DFT results

DFT-r2SCAN gives Cd2Pb2SnSe5 (space group I4/mmm) (at 4 GPa) a density of states within about 0.2 eV of the Fermi energy of 0.080 states/eV per atom.
DFT-r2SCAN gives PbRhF6 (space group R-3m, rhombohedral) (using the BaRhF6 cell parameters) a density of states within about 0.2 eV of the Fermi energy of 0.707 states/eV per atom, a DOS spin polarization near EF of -99.73 % and a maximum local spin moment of 0.675 μB.
rev-vdW-DF2 gives Pd2Si (space group P-62m) (-1% biaxial strain in the (10-10) plane) a density of states within about 0.2 eV of the Fermi energy of 0.209 states/eV per atom.
DFT-HSE06 gives Fe3CoSi4 (space group R3, rhombohedral) (biaxially strained by +2.4% in the (0001) plane) a density of states within about 0.2 eV of the Fermi energy of 0.180 states/eV per atom, a DOS spin polarization near EF of 46.23 % and a maximum local spin moment of 1.877 μB.
DFT-PBEsol gives HfZrTi2N4 (space group R3m, rhombohedral) (P = 9 GPa) a density of states within about 0.2 eV of the Fermi energy of 0.324 states/eV per atom.
AM05 gives A15 Mo3Pt (space group Pm-3n, cubic) (P = 20 GPa) a density of states within about 0.2 eV of the Fermi energy of 0.908 states/eV per atom.
DFT-HSE06 gives Lu3ScGe4 (space group Cm, monoclinic) a density of states within about 0.2 eV of the Fermi energy of 0.369 states/eV per atom.
SCAN predicts that Ga4SbBi3 (space group P-43m, cubic) has a density of states within about 0.2 eV of the Fermi energy of 0.078 states/eV per atom.